[DFT-PBEsol] ordered Ba0.25Sr0.75SiN2 in Cm, biaxial ε_∥ = +1.5%, (001) plane: length of lattice vector a = 11.26 Å, b = 5.611 Å, unit cell dimension c = 7.261 Å, ρ = 4.521 g/cc, average nearest-neighbor distance = 1.956 Å, minimum distance from Sr to its nearest neighbors = 2.575 Å